Simulation summary

When the zirconium cobalt germanide Zr$_{6}$CoGe$_{2}$ (P$\bar{6}$2m) is calculated with r2SCAN, the plasma frequency is 3.14 eV, the rms Fermi velocity is 2.55 ×10⁵ m/s, the resistivity times mean free path is 13.6 ×10⁻¹⁶ Ω m², the lowest plasma frequency is 2.40 eV, the highest plasma frequency is 4.25 eV and the resistivity times mean free path along best axis is 7.86 ×10⁻¹⁶ Ω m².
We ran r2SCAN on NbV$_{2}$Co$_{9}$ intermetallic (P4/mmm) and found that its plasma frequency is 3.57 eV, its rms Fermi velocity is 3.13 ×10⁵ m/s, its resistivity times mean free path is 13.8 ×10⁻¹⁶ Ω m², its lowest plasma frequency is 2.67 eV, its highest plasma frequency is 3.95 eV and its resistivity times mean free path along best axis is 10.9 ×10⁻¹⁶ Ω m².